DFT results

With r2SCAN, we obtain for the titanium manganese boride Ti2MnB2 in P4/mbm, tetragonal an intrinsic (phonon-limited) resistivity along the easy transport direction at 300 K of 9.38 μΩ cm, an electrical resistivity anisotropy ratio (max/min) of 3.05, a r2SCAN electron-phonon resistivity at 77 K in the Ziman approximation of 0.78 μΩ cm, a temperature coefficient of resistivity (TCR) due to electron-phonon scattering at 300 K, calculated with r2SCAN of 0.467 % per K, a Drude momentum relaxation time at T = 300 K calculated with r²SCAN of 26.5 fs and a ħω_p (r²SCAN) of 3.30 eV. With r2SCAN, we obtain for LaAc3Ni2Pd2 intermetallic in Pmm2, orthorhombic a volume of 26.3 Å³/atom.